Calculated properties

Task: estimate the a collision-limit estimate on PBE0-D3(BJ) result for the gas-phase reaction BiBr2 → BiBr + Br (remark: not checked against measurements; spin-orbit coupling is treated only roughly).
Answer: log10 of an upper bound on the high-pressure rate constant in s⁻¹ at 200 °C -8.8, log10 of an upper bound on the high-pressure rate constant in s⁻¹ at 300 °C -4.6 and log10 of an upper bound on the high-pressure rate constant in s⁻¹ at 400 °C -1.7

Task: estimate the a collision-limit estimate on ωB97M-V//PBE0-D3(BJ) result for the gas-phase reaction AlF2 → AlF + F (remark: not checked against measurements).
Answer: log10 of an upper bound on the high-pressure rate constant in s⁻¹ at 200 °C -30.5, log10 of an upper bound on the high-pressure rate constant in s⁻¹ at 300 °C -22.4 and log10 of an upper bound on the high-pressure rate constant in s⁻¹ at 400 °C -16.8

Q: What does a collision-limit estimate on ωB97M(2)//PBE0-D3(BJ) give for the gas-phase reaction [La(SH)3]2 → 2 La(SH)3 (remark: not checked against measurements)?
A: The log10 of an upper bound on the high-pressure rate constant in s⁻¹ at 200 °C is -11.5, the log10 of an upper bound on the high-pressure rate constant in s⁻¹ at 300 °C is -6.0 and the log10 of an upper bound on the high-pressure rate constant in s⁻¹ at 400 °C is -2.2.

Task: estimate the a collision-limit estimate on r2SCAN-D4//PBE0-D3(BJ) result for the gas-phase reaction Hf(OMe)4(NHMe2) → Hf(OMe)4 + HNMe2 (remark: not checked against measurements).
Answer: log10 of an upper bound on the high-pressure rate constant in s⁻¹ at 200 °C 9.8, log10 of an upper bound on the high-pressure rate constant in s⁻¹ at 300 °C 11.2 and log10 of an upper bound on the high-pressure rate constant in s⁻¹ at 400 °C 12.1

Q: What does a collision-limit estimate on ωB97M(2)//PBE0-D3(BJ) give for the gas-phase reaction Y(NiPr2)3 → Y(NiPr2)2 + NiPr2 (remark: not checked against measurements)?
A: The log10 of an upper bound on the high-pressure rate constant in s⁻¹ at 200 °C is -20.2, the log10 of an upper bound on the high-pressure rate constant in s⁻¹ at 300 °C is -13.0 and the log10 of an upper bound on the high-pressure rate constant in s⁻¹ at 400 °C is -7.9.

Q: What does a collision-limit estimate on ωB97M(2)//PBE0-D3(BJ) give for the gas-phase reaction ReCp(CO)3 → ReCp(CO)2 + CO (remark: not checked against measurements)?
A: The log10 of an upper bound on the high-pressure rate constant in s⁻¹ at 200 °C is -14.2, the log10 of an upper bound on the high-pressure rate constant in s⁻¹ at 300 °C is -8.6 and the log10 of an upper bound on the high-pressure rate constant in s⁻¹ at 400 °C is -4.7.

Q: What does a collision-limit estimate on r2SCAN-D4//PBE0-D3(BJ) give for the gas-phase reaction ScCp2(vinyl) → ScCp2 + vinyl (remark: not checked against measurements)?
A: The log10 of an upper bound on the high-pressure rate constant in s⁻¹ at 200 °C is -11.6, the log10 of an upper bound on the high-pressure rate constant in s⁻¹ at 300 °C is -6.2 and the log10 of an upper bound on the high-pressure rate constant in s⁻¹ at 400 °C is -2.4.

Q: What does a collision-limit estimate on CCSD(T)//PBE0-D3(BJ) give for the gas-phase reaction AlMe3(NH3) → AlMe3 + NH3 (remark: not checked against measurements)?
A: The log10 of an upper bound on the high-pressure rate constant in s⁻¹ at 200 °C is 6.8, the log10 of an upper bound on the high-pressure rate constant in s⁻¹ at 300 °C is 8.6 and the log10 of an upper bound on the high-pressure rate constant in s⁻¹ at 400 °C is 9.8.

Q: What does a collision-limit estimate on PBE0-D3(BJ) give for the gas-phase reaction Cu(nacnac)(PH3) → Cu(nacnac) + PH3 (nacnac: N,N'-dimethyl-2,4-pentanediiminato) (remark: not checked against measurements)?
A: The log10 of an upper bound on the high-pressure rate constant in s⁻¹ at 200 °C is 4.4, the log10 of an upper bound on the high-pressure rate constant in s⁻¹ at 300 °C is 6.6 and the log10 of an upper bound on the high-pressure rate constant in s⁻¹ at 400 °C is 8.1.

Task: estimate the a collision-limit estimate on ωB97M-V//PBE0-D3(BJ) result for the gas-phase reaction PMe2(CF3) → PMe2 + CF3 (remark: not checked against measurements).
Answer: log10 of an upper bound on the high-pressure rate constant in s⁻¹ at 200 °C -16.7, log10 of an upper bound on the high-pressure rate constant in s⁻¹ at 300 °C -10.4 and log10 of an upper bound on the high-pressure rate constant in s⁻¹ at 400 °C -6.1

Task: estimate the a collision-limit estimate on PBE0-D3(BJ) result for the gas-phase reaction PdI2 → PdI + I (remark: not checked against measurements).
Answer: log10 of an upper bound on the high-pressure rate constant in s⁻¹ at 200 °C -2.8, log10 of an upper bound on the high-pressure rate constant in s⁻¹ at 300 °C 0.5 and log10 of an upper bound on the high-pressure rate constant in s⁻¹ at 400 °C 2.7

Task: estimate the a collision-limit estimate on CCSD(T)//PBE0-D3(BJ) result for the gas-phase reaction B(NMe2)(OiPr)2 → B(NMe2)(OiPr) + OiPr (remark: not checked against measurements).
Answer: log10 of an upper bound on the high-pressure rate constant in s⁻¹ at 200 °C -38.5, log10 of an upper bound on the high-pressure rate constant in s⁻¹ at 300 °C -28.1 and log10 of an upper bound on the high-pressure rate constant in s⁻¹ at 400 °C -20.7

Q: What does a collision-limit estimate on ωB97M-V//PBE0-D3(BJ) give for the gas-phase reaction TaCl4(OAc) → TaCl4 + OAc (remark: not checked against measurements)?
A: The log10 of an upper bound on the high-pressure rate constant in s⁻¹ at 200 °C is -25.5, the log10 of an upper bound on the high-pressure rate constant in s⁻¹ at 300 °C is -17.6 and the log10 of an upper bound on the high-pressure rate constant in s⁻¹ at 400 °C is -12.0.

Q: What does a collision-limit estimate on CCSD(T)//PBE0-D3(BJ) give for the gas-phase reaction Mo(nPr)F5 → MoF5 + nPr (remark: not checked against measurements)?
A: The log10 of an upper bound on the high-pressure rate constant in s⁻¹ at 200 °C is 7.5, the log10 of an upper bound on the high-pressure rate constant in s⁻¹ at 300 °C is 9.8 and the log10 of an upper bound on the high-pressure rate constant in s⁻¹ at 400 °C is 11.3.

Q: What does a collision-limit estimate on ωB97M-V//PBE0-D3(BJ) give for the gas-phase reaction Al(NMe2)2(OH) → Al(NMe2)(OH) + NMe2 (remark: not checked against measurements)?
A: The log10 of an upper bound on the high-pressure rate constant in s⁻¹ at 200 °C is -23.0, the log10 of an upper bound on the high-pressure rate constant in s⁻¹ at 300 °C is -15.6 and the log10 of an upper bound on the high-pressure rate constant in s⁻¹ at 400 °C is -10.4.

Task: estimate the a collision-limit estimate on PBE0-D3(BJ) result for the gas-phase reaction MgCp(OMe) → MgCp + OMe (remark: not checked against measurements).
Answer: log10 of an upper bound on the high-pressure rate constant in s⁻¹ at 200 °C -22.3, log10 of an upper bound on the high-pressure rate constant in s⁻¹ at 300 °C -15.1 and log10 of an upper bound on the high-pressure rate constant in s⁻¹ at 400 °C -10.1

Task: estimate the a collision-limit estimate on r2SCAN-D4//PBE0-D3(BJ) result for the gas-phase reaction SnCl3(NH2) → SnCl2(NH2) + Cl (remark: not checked against measurements).
Answer: log10 of an upper bound on the high-pressure rate constant in s⁻¹ at 200 °C -20.6, log10 of an upper bound on the high-pressure rate constant in s⁻¹ at 300 °C -14.1 and log10 of an upper bound on the high-pressure rate constant in s⁻¹ at 400 °C -9.5

Task: estimate the a collision-limit estimate on ωB97M(2)//PBE0-D3(BJ) result for the gas-phase reaction Pd(iPr-amd)2 → Pd(iPr-amd) + iPr-amd (iPr-amd: N,N'-diisopropylacetamidinato) (remark: not checked against measurements).
Answer: log10 of an upper bound on the high-pressure rate constant in s⁻¹ at 200 °C -15.2, log10 of an upper bound on the high-pressure rate constant in s⁻¹ at 300 °C -8.6 and log10 of an upper bound on the high-pressure rate constant in s⁻¹ at 400 °C -4.0

Q: What does a collision-limit estimate on ωB97M(2)//PBE0-D3(BJ) give for the gas-phase reaction PtCl2(tmeda) → PtCl2 + tmeda (tmeda: tetramethylethylenediamine) (remark: not checked against measurements; spin-orbit coupling is treated only roughly)?
A: The log10 of an upper bound on the high-pressure rate constant in s⁻¹ at 200 °C is -18.4, the log10 of an upper bound on the high-pressure rate constant in s⁻¹ at 300 °C is -11.8 and the log10 of an upper bound on the high-pressure rate constant in s⁻¹ at 400 °C is -7.2.

Q: What does a collision-limit estimate on PBE0-D3(BJ) give for the gas-phase reaction AuF → Au + F (remark: not checked against measurements)?
A: The log10 of an upper bound on the high-pressure rate constant in s⁻¹ at 200 °C is -16.1, the log10 of an upper bound on the high-pressure rate constant in s⁻¹ at 300 °C is -10.7 and the log10 of an upper bound on the high-pressure rate constant in s⁻¹ at 400 °C is -6.8.

Q: What does a collision-limit estimate on r2SCAN-D4//PBE0-D3(BJ) give for the gas-phase reaction W(NtBu)2(OEt)2 → W(NtBu)2(OEt) + OEt (remark: not checked against measurements)?
A: The log10 of an upper bound on the high-pressure rate constant in s⁻¹ at 200 °C is -23.8, the log10 of an upper bound on the high-pressure rate constant in s⁻¹ at 300 °C is -15.8 and the log10 of an upper bound on the high-pressure rate constant in s⁻¹ at 400 °C is -10.2.

Q: What does a collision-limit estimate on ωB97M(2)//PBE0-D3(BJ) give for the gas-phase reaction [Ga(SiH3)3]2 → 2 Ga(SiH3)3 (remark: not checked against measurements)?
A: The log10 of an upper bound on the high-pressure rate constant in s⁻¹ at 200 °C is 11.4.

Q: What does a collision-limit estimate on ωB97M-V//PBE0-D3(BJ) give for the gas-phase reaction PtCl2(tmeda) → PtCl(tmeda) + Cl (tmeda: tetramethylethylenediamine) (remark: not checked against measurements)?
A: The log10 of an upper bound on the high-pressure rate constant in s⁻¹ at 200 °C is -25.0, the log10 of an upper bound on the high-pressure rate constant in s⁻¹ at 300 °C is -17.5 and the log10 of an upper bound on the high-pressure rate constant in s⁻¹ at 400 °C is -12.3.

Task: estimate the a collision-limit estimate on ωB97M-V//PBE0-D3(BJ) result for the gas-phase reaction SeH(NMe2) → SeH + NMe2 (remark: not checked against measurements).
Answer: log10 of an upper bound on the high-pressure rate constant in s⁻¹ at 200 °C -3.4, log10 of an upper bound on the high-pressure rate constant in s⁻¹ at 300 °C 0.4 and log10 of an upper bound on the high-pressure rate constant in s⁻¹ at 400 °C 3.0

Task: estimate the a collision-limit estimate on r2SCAN-D4//PBE0-D3(BJ) result for the gas-phase reaction [La(vinyl)3]2 → 2 La(vinyl)3 (remark: not checked against measurements).
Answer: log10 of an upper bound on the high-pressure rate constant in s⁻¹ at 200 °C -0.1, log10 of an upper bound on the high-pressure rate constant in s⁻¹ at 300 °C 3.4 and log10 of an upper bound on the high-pressure rate constant in s⁻¹ at 400 °C 5.8

Task: estimate the a collision-limit estimate on ωB97M(2)//PBE0-D3(BJ) result for the gas-phase reaction Si(OMe)3(StBu) → Si(OMe)3 + StBu (remark: not checked against measurements).
Answer: log10 of an upper bound on the high-pressure rate constant in s⁻¹ at 200 °C -23.9, log10 of an upper bound on the high-pressure rate constant in s⁻¹ at 300 °C -16.2 and log10 of an upper bound on the high-pressure rate constant in s⁻¹ at 400 °C -10.8

Q: What does a collision-limit estimate on ωB97M(2)//PBE0-D3(BJ) give for the gas-phase reaction HfCl3(SMe) → HfCl3 + SMe (remark: not checked against measurements)?
A: The log10 of an upper bound on the high-pressure rate constant in s⁻¹ at 200 °C is -23.1, the log10 of an upper bound on the high-pressure rate constant in s⁻¹ at 300 °C is -15.9 and the log10 of an upper bound on the high-pressure rate constant in s⁻¹ at 400 °C is -10.8.

Task: estimate the a collision-limit estimate on PBE0-D3(BJ) result for the gas-phase reaction SiCl3(OtBu) → SiCl3 + OtBu (remark: not checked against measurements).
Answer: log10 of an upper bound on the high-pressure rate constant in s⁻¹ at 200 °C -31.7, log10 of an upper bound on the high-pressure rate constant in s⁻¹ at 300 °C -22.7 and log10 of an upper bound on the high-pressure rate constant in s⁻¹ at 400 °C -16.4

Task: estimate the a collision-limit estimate on ωB97M-V//PBE0-D3(BJ) result for the gas-phase reaction MoCl2(OH)3 → MoCl2(OH)2 + OH (remark: not checked against measurements).
Answer: log10 of an upper bound on the high-pressure rate constant in s⁻¹ at 200 °C -12.8, log10 of an upper bound on the high-pressure rate constant in s⁻¹ at 300 °C -7.3 and log10 of an upper bound on the high-pressure rate constant in s⁻¹ at 400 °C -3.6

Q: What does a collision-limit estimate on ωB97M(2)//PBE0-D3(BJ) give for the gas-phase reaction SiPhCl3 → SiCl3 + Ph (remark: not checked against measurements)?
A: The log10 of an upper bound on the high-pressure rate constant in s⁻¹ at 200 °C is -29.0, the log10 of an upper bound on the high-pressure rate constant in s⁻¹ at 300 °C is -20.6 and the log10 of an upper bound on the high-pressure rate constant in s⁻¹ at 400 °C is -14.7.

Q: What does a collision-limit estimate on ωB97M-V//PBE0-D3(BJ) give for the gas-phase reaction Nb(OtBu)5 → Nb(OtBu)4 + OtBu (remark: not checked against measurements)?
A: The log10 of an upper bound on the high-pressure rate constant in s⁻¹ at 200 °C is -18.5, the log10 of an upper bound on the high-pressure rate constant in s⁻¹ at 300 °C is -11.7 and the log10 of an upper bound on the high-pressure rate constant in s⁻¹ at 400 °C is -7.0.

Task: estimate the a collision-limit estimate on r2SCAN-D4//PBE0-D3(BJ) result for the gas-phase reaction Fe(CO)4(py) → Fe(CO)3(py) + CO (py: pyridine) (remark: not checked against measurements; a ground state's spin is unsure).
Answer: log10 of an upper bound on the high-pressure rate constant in s⁻¹ at 200 °C 4.1, log10 of an upper bound on the high-pressure rate constant in s⁻¹ at 300 °C 6.9 and log10 of an upper bound on the high-pressure rate constant in s⁻¹ at 400 °C 8.8